DFT results

SiO₂ on Si₀.₇₅Ge₀.₂₅(110) pseudomorphic to Si, Si dangling bond (backed by three Si, a centre of the Pb family) near the interface, 0.7 Å into the Si0.75Ge0.25 from interface 2, total charge +1, reaction: Si-H + H on an anion → bare Si + H2
functional: HSE06 + transition-state theory with a kT/h prefactor
remark: one path at one site in one model; the H2 is bound to the site; an end point may not be fully relaxed; this method missed its lab check
log10 of the zero-point-corrected forward rate per second (at 125 °C): 7.9
log10 of the zero-point-corrected forward rate per second (at 400 °C): 10.2

an O vacancy near the interface of SiO2 on the polar faces of 4H-SiC, 0.4 Å into the amorphous SiO2 from interface 2, the C face, (000-1), of 4H-SiC against SiO2, total charge 0, reaction: Si-C + H2 → Si-H + H-C
functional: HISS + transition-state theory with a kT/h prefactor
remark: one path at one site in one model; not checked against measurements
log10 of the zero-point-corrected forward rate per second (at 125 °C): 0.9
log10 of the zero-point-corrected forward rate per second (at 400 °C): 6.0
log10 of the zero-point-corrected reverse rate per second (at 125 °C): -22.9
log10 of the zero-point-corrected reverse rate per second (at 400 °C): -8.1

O vacancy near the interface of the (001) face of monoclinic HfO₂ on amorphous SiO₂, 0.2 Å into the monoclinic HfO2 from interface 1, total charge 0, reaction: the O vacancy + H2 → 2 H on its cations
functional: r²SCAN + transition-state theory with a kT/h prefactor
remark: one path at one site in one model; not checked against measurements
log10 of the zero-point-corrected forward rate per second (at 125 °C): 2.9
log10 of the zero-point-corrected forward rate per second (at 400 °C): 7.2
log10 of the zero-point-corrected reverse rate per second (at 125 °C): -7.3
log10 of the zero-point-corrected reverse rate per second (at 400 °C): 1.2

regular O atom near the interface of amorphous Al2O3 on β-Ga2O3(-201), 1.4 Å into the amorphous Al2O3 from interface 1, total charge +1, reaction: O-H → H on another O, sought towards the channel's middle
functional: HSE06 + transition-state theory with a kT/h prefactor
remark: one path at one site in one model; not checked against measurements
log10 of the zero-point-corrected forward rate per second (at 125 °C): 10.7
log10 of the zero-point-corrected forward rate per second (at 400 °C): 11.8
log10 of the zero-point-corrected reverse rate per second (at 125 °C): 7.7
log10 of the zero-point-corrected reverse rate per second (at 400 °C): 10.1

a Si dangling bond (backed by three N) near the interface of Si3N4 on the polar faces of GaN, 1.0 Å into the amorphous Si3N4 from interface 2, the N face, (000-1), of GaN against Si3N4, total charge 0, reaction: Si-H + NH3 → Si-NH2 + H2
functional: HISS + transition-state theory with a kT/h prefactor
remark: one path at one site in one model; not checked against measurements
log10 of the zero-point-corrected forward rate per second (at 125 °C): -13.8
log10 of the zero-point-corrected forward rate per second (at 400 °C): -2.6
log10 of the zero-point-corrected reverse rate per second (at 125 °C): -3.4
log10 of the zero-point-corrected reverse rate per second (at 400 °C): 3.5

normal As–As bond in the vicinity of the In₀.₅Ga₀.₅As(001)/Al₂O₃ interface (In₀.₅Ga₀.₅As with As termination), 1.2 Å into the In0.5Ga0.5As from interface 1, the upper As-terminated (001) face of In0.5Ga0.5As against Al2O3, total charge 0, reaction: among the atoms of As-As + H2O, a step that breaks As-Al and O-H and forms As-H
functional: r²SCAN + transition-state theory with a kT/h prefactor
remark: one path at one site in one model; a more direct path may be much lower; not checked against measurements
log10 of the zero-point-corrected forward rate per second (at 125 °C): 9.7
log10 of the zero-point-corrected forward rate per second (at 400 °C): 11.3
log10 of the zero-point-corrected reverse rate per second (at 125 °C): 1.1
log10 of the zero-point-corrected reverse rate per second (at 400 °C): 6.1

V_O near the a-HfO₂/a-InGaZn₄O₇ interface, 0.9 Å into the amorphous InGaZn4O7 from interface 2, total charge +1, reaction: H in the O vacancy → the vacancy + H on a nearby anion
functional: r²SCAN + transition-state theory with a kT/h prefactor
remark: one path at one site in one model; an end point may not be fully relaxed; not checked against measurements
log10 of the zero-point-corrected forward rate per second (at 125 °C): -0.3
log10 of the zero-point-corrected forward rate per second (at 400 °C): 5.3
log10 of the zero-point-corrected reverse rate per second (at 125 °C): 0.0
log10 of the zero-point-corrected reverse rate per second (at 400 °C): 5.5

near-interface Ga dangling bond with three N back-bonds at SiO₂ on both polar faces of GaN, 0.7 Å into the GaN from interface 1, the Ga face, (0001), of GaN against SiO2, total charge 0, reaction: Ga• + H2 → Ga-H + H
functional: HISS + transition-state theory with a kT/h prefactor
remark: one path at one site in one model; the released atom ends up bonded, not free; more than one step, with one saddle converged; the reactants have a lower arrangement; not checked against measurements
log10 of the zero-point-corrected forward rate per second (at 125 °C): 6.0
log10 of the zero-point-corrected forward rate per second (at 400 °C): 9.1